First-principles data

isolated slab with 6 metal-atom layers built from bulk P42/nmc HfO2 in the (101) orientation, indexed on a 3.6 × 3.6 × 5.2 Å cell, bare, doped with 1 Nb for Hf and 1 N for O per 45 Å² cell, dopants in the outermost cation layer | one-shot HSE06 on r2SCAN+rVV10 orbitals and geometries (remark: the same calculation in r2SCAN+rVV10 missed its lab check; the doped film is only metastable; the doped film is only metastable with the dopants in the middle) | segregation energy from the film's middle (negative if favorable) -0.342 eV per Nb